HSE06 hybrid DFT run on In3Ga4P4As3 (R3m), -3% biaxial strain in the (0001) plane finished: energy relative to the unstrained structure = 17.55 meV atom⁻¹, mean in-plane stress σ∥ (positive = tensile) = -4.516 GPa
r2SCAN+SOC run on Hf2Ti2IrCu (#123), -1.2% biaxial strain in the (001) plane finished: DOS within ~0.2 eV of EF = 0.422 states/eV per atom, energy relative to the unstrained structure = 3.413 meV atom⁻¹, mean in-plane stress σ∥ (positive = tensile) = -2.679 GPa
HSE06 hybrid DFT run on Mg8Cu5AuGe2 (C2/m), at 8 GPa finished: DOS within ~0.4 eV of EF = 0.218 states/eV per atom
PET-OMat-S (machine-learned potential) run on CdZn5 (P-62m) finished: incompressibility = 59 GPa
r2SCAN meta-GGA run on LaInS2 (#166) finished: Debye temperature from elastic constants = 226.2 K
HSE06 hybrid DFT run on Ru4PdGa5 (#123) finished: ΔHf = -0.55 eV/atom
BEEF-vdW run on TiHfZrTaSe8 (#8), at 2 GPa finished: atomic volume = 23.4 Å^3/atom
DFT (PBEsol) run on In3AlP2Sb2 (#6) finished: ΔHf = -0.14 eV/atom